DFT results

Compound; Space group; Method; Result
Be₁₀O₇N₂; P3m1; DD-RSH-CAM; offset of the lowest direct gap above the band gap calculated with DD-RSH-CAM 1.25 eV
Y₃Pd₈Sb₄; Fm3̄m; r2SCAN; ΔE_f -0.89 eV atom⁻¹